First-principles data

Calculations on Pmc21 ScAlN2(100) [wurtzite (11-20)] on P63/mmc MgMoN2(0001) with r2SCAN+rVV10 yield a work of separation of 2.82 J/m², a shortest distance across of 1.95 Å and an interface dipole of -0.74 eV.
Calculations on H_i at the TiSi(101)/Si(001) interface (incorporated dose: 1.69x10^14 at/cm2) with HSE06 hybrid DFT (remark: an idealized interface; the same calculation in r2SCAN failed its lab check) yield an energy relative to the main interface site (as an interstitial, in the interior of Si) of 1.56 eV, an energy relative to the main interface site (as an interstitial, in the interface) of -0.01 eV and an energy relative to the main interface site (as an interstitial, in the interior of TiSi) of 0.00 eV.
Calculations on Mo(110)/AlB2-type YSi<sub>2</sub>(10-11) with r2SCAN+rVV10 yield a work of separation of 3.69 J/m², a shortest distance across of 2.47 Å and a contact potential of 0.52 eV.
Calculations on ZnO(0001) contacted by VSi<sub>2</sub> with r2SCAN meta-GGA yield an interface energy of 0.15 J/m².